Formula	Symmetry	System	observed	Theory	Result
Pb₂SnSe₃	P3̄m1, #164	under 4 GPa	-	PW91	lowest optical phonon at the zone centre (negative if imaginary) 54.26 cm⁻¹
Al3Mo2	Fmmm	-	-	SevenNet-l3i5 (machine-learned potential)	lowest optical phonon at the zone centre (negative if imaginary) -104.6 cm⁻¹
LiOH	P4/nmm, #129	(001) biaxial strain, ε = +2%	unstrained LiOH (tetragonal, P4/nmm): refractive index = 1.46 (at 589 nm, single value for anisotropic crystal)	PBE+D3(BJ)	lowest optical phonon at the zone centre (negative if imaginary) 289.0 cm⁻¹; mean electronic relative permittivity 2.373; long-wavelength refractive index (mean over directions) 1.541; birefringence (extraordinary less ordinary index) -0.040
NiAl2	Fm-3m	on the lattice of RhAl2	-	DFT-LDA	lowest optical phonon at the zone centre (negative if imaginary) 227.3 cm⁻¹
ZrTiN2	P4/mmm	at 6 GPa	-	DFT (r2SCAN)	lowest optical phonon at the zone centre (negative if imaginary) 231.3 cm⁻¹
Zn₂SSe	P4̄m2, #115	(001) biaxial strain, ε = +1.5%	-	DFT (PBE)	lowest optical phonon at the zone centre (negative if imaginary) 83.35 cm⁻¹
Au₃AsS₃	R3c, #161	-	-	PET-MAD-S 1.6 (machine-learned potential)	lowest optical phonon at the zone centre (negative if imaginary) 29.28 cm⁻¹
Ti₂RuCu	P2₁/m, #11	-	-	DFT-LDA	lowest optical phonon at the zone centre (negative if imaginary) 96.74 cm⁻¹